Computed values

| Formula | System | Functional | Remark | Result |
|---|---|---|---|---|
| amorphous In-Ga oxide (In:Ga = 1:2) | In atom (neighbours O at 2.03, 2.14, 2.16, 2.16, 2.20 and 2.34 Å; nearest metal Ga at 2.99 Å; 3.33 Å from the defect) at interstitial H (charge +1; as a hydroxyl; nearest metals Ga at 2.6 Å, Ga at 2.6 Å, Ga at 2.7 Å, Ga at 3.1 Å and In at 3.3 Å) | LAK ΔSCF on r²SCAN geometries | not checked against measurements; a learned potential made the glass; includes a lasting rearrangement of the glass; without the cell's charged background, about 0.2 eV higher per unit of positive charge | In 3d BE shift vs. mean In BE of the defect-free film -0.22 eV |
| amorphous 3:1:1 indium-gallium-zinc oxide | In atom (with a share of the trapped electrons; neighbours O at 2.15, 2.17 and 2.26 Å; nearest metal Zn at 2.52 Å; 2.68 Å from the defect) at interstitial H (charge -1; as a hydroxyl; nearest metals In at 2.4 Å, In at 2.7 Å, In at 2.7 Å, In at 3.0 Å and Ga at 3.2 Å) | r²SCAN ΔSCF | not checked against measurements; a learned potential made the glass; the structure isn't a minimum in HSE06; it may ionize in a larger cell; metals trap two of the electrons, and in HSE06 such forms are almost never as stable as charge +1; without the cell's charged background, about 0.2 eV higher per unit of positive charge | In 3d BE shift vs. mean In BE of the defect-free film -0.31 eV |
| amorphous 1:1:2 indium-gallium-zinc oxide | In atom (neighbours O at 2.05, 2.11, 2.17, 2.25, 2.27 and 2.55 Å; nearest metal Zn at 3.14 Å; 2.74 Å from the defect) at interstitial H (charge +1; as a hydroxyl; nearest metals Zn at 2.4 Å, In at 2.6 Å, In at 2.7 Å, Zn at 2.9 Å and Zn at 3.0 Å) | HSE06 ΔSCF on r²SCAN geometries | not checked against measurements; a learned potential made the glass; without the cell's charged background, about 0.2 eV higher per unit of positive charge | In 3d BE shift vs. mean In BE of the defect-free film 0.43 eV |
| amorphous In-Ga-Zn oxide (In:Ga:Zn = 4:2:3) | metal atom (of those within 4 Å) whose 1s level changes most at interstitial H (charge +1) | HSE06 ΔSCF on r²SCAN geometries | not checked against measurements; a learned potential made the glass; without the cell's charged background, about 0.2 eV higher per unit of positive charge; some sites aren't minima in HSE06; some sites include a lasting rearrangement of the glass | In 3d BE shift vs. the defect-free film's In mean (average of 10 In sites) 0.17 eV; lower end of the range of In 3d binding-energy shifts ΔEb at 10 In sites (zero at the In mean of the film without defects) -0.43 eV; In 3d core-level binding energy shift relative to the In average in the defect-free film (maximum over 10 sites where the atom is In) 0.42 eV; In 3d ⟨ΔEb⟩ over the 6 sites with bonds to 5 O (zero at the mean In binding energy of the film without defects) 0.19 eV |
| amorphous 3:2:1 indium-gallium-zinc oxide | In atom (neighbours O at 2.07, 2.17, 2.18 and 2.28 Å; H at 1.75 Å; nearest metal Ga at 3.22 Å; 1.75 Å from the defect) at interstitial H (charge -1; as H on metal; nearest metals In at 1.8 Å, Ga at 2.5 Å, Zn at 2.7 Å, In at 3.0 Å and Ga at 3.1 Å) | HSE06 ΔSCF on r²SCAN geometries | not checked against measurements; a learned potential made the glass; usually not the lowest form at this charge; without the cell's charged background, about 0.2 eV higher per unit of positive charge | In 3d BE shift vs. mean In BE of the defect-free film -0.25 eV |
| amorphous InGaZnO4 with an amorphous Al2O3 overlayer | In atom (bonded to 5 O at 2.11 to 2.41 Å and 1 Cl at 2.58 Å; bonded to the added Cl; 0.4 Å into the amorphous Al2O3 from the interface) at an O vacancy with added Cl (charge +1; 2.1 Å into the amorphous Al2O3 from the interface) in a stack | HSE06 ΔSCF | atoms' shifts narrowly missed their lab check; one small model of the interface; includes a wider rearrangement of the stack | In 3d core-level shift relative to the same atom in the defect-free structure 0.77 eV |
| amorphous In-Ga oxide (In:Ga = 2:1) | In atom (with a share of the trapped electrons; neighbours O at 2.08, 2.25, 2.28, 2.28 and 2.29 Å; nearest metal In at 3.01 Å; 2.08 Å from the defect) at an O vacancy (charge 0; the missing O was bonded to 3 In and 1 Ga; nearest metals In at 2.0 Å, In at 2.1 Å, In at 2.1 Å, Ga at 2.3 Å and Ga at 4.0 Å) | HSE06 ΔSCF on r²SCAN geometries | not checked against measurements; a learned potential made the glass; it may ionize in a larger cell | In 3d BE shift vs. mean In BE of the defect-free film -0.64 eV |
| amorphous In-Ga-Zn oxide (In:Ga:Zn = 2:1:3) | In atom (with a share of the trapped electrons; neighbours O at 2.15, 2.24, 2.32 and 2.34 Å; nearest metal In at 3.35 Å; 1.91 Å from the defect) at an O vacancy (charge 0; the missing O was bonded to 3 In and 1 Zn; nearest metals In at 1.9 Å, Zn at 2.3 Å, In at 2.4 Å, In at 2.5 Å and Zn at 2.8 Å) | LAK ΔSCF on r²SCAN geometries | not checked against measurements; a learned potential made the glass; it may ionize in a larger cell | In 3d BE shift vs. mean In BE of the defect-free film -0.73 eV |